Calculated properties

When Tm6Ni16Si7 (Fm-3m) is calculated with DFT (r2SCAN), the formation energy per atom is -0.72 eV/atom. When Hf3Sn7O20 (P2/m, no. 10) is calculated with DFT (r2SCAN), the formation energy per atom is -2.44 eV/atom. When Li3InV2O8 (R3, no. 146) is calculated with DFT (r2SCAN), the formation energy per atom is -2.39 eV/atom. We ran DFT (r2SCAN) on GaNbO2 (P-6m2, no. 187) and found that its formation energy per atom is -2.02 eV/atom.